Simulation summary

LiZn₅Ga₄ (space group R3̄m, no. 166)
functional: r²SCAN
density of states within about 0.2 eV of the Fermi energy: 0.272 states/eV per atom